{"compound": "Ag₂MnSnS₄", "space_group": "I4̄2m, tetragonal", "system": "point defect Al_Sn, 1 in 4", "method": "PBEsol", "length of lattice vector a [Å]": 5.513, "unit cell dimension c [Å]": 11.59, "⟨dNN⟩ (dopant site, 4-fold coordination) [Å]": 2.276, "relative change in mean atomic volume [%]": -2.295}
{"compound": "Mg₂Cd₅STe₆", "space_group": "Cm, monoclinic", "system": "point defect Sᵢ⁰, 28-atom cell", "method": "HSEsol", "calculated max. energy gap near EF [eV]": 1.937, "calculated HOMO-LUMO gap [eV]": 1.937}
{"compound": "ruthenium diboride (RuB₂)", "system": "(100)-cut slab, about 10 Å thick, with Co for the outermost Ru", "method": "r2SCAN+rVV10", "vacuum work function [eV]": 5.08}
{"compound": "Mn₃Sb", "system": "(111)-cut slab, about 9 Å thick, with Ni for the outermost Mn", "method": "HSE06", "calculated band gap [eV]": 0.00}
{"compound": "Nb₂CrCo", "space_group": "P4/mmm, tetragonal", "method": "PBEsol+DMFT", "largest screened d-shell local moment in the paramagnetic phase [μ_B]": 0.495, "maximum short-time (τ = 0) d-shell moment [μ_B]": 1.844, "mass enhancement m*/m": 1.492}
{"compound": "Ni₄AlGe", "space_group": "Pmc2₁, orthorhombic", "system": "point defect Tl_Al, 1 in 4", "method": "HISS", "mean density of states in a window of roughly ±0.4 eV centred on EF [states/eV per atom]": 0.256}
{"compound": "(110) Pt₃AuZn₄ surface", "space_group": "P4/mmm, tetragonal", "system": "8.1 Å film", "method": "HISS", "calculated band gap [eV]": 0.00}
{"compound": "BeCd4S5", "space_group": "I-4", "method": "HSE06", "average volume per atom [A^3/atom]": 22.7}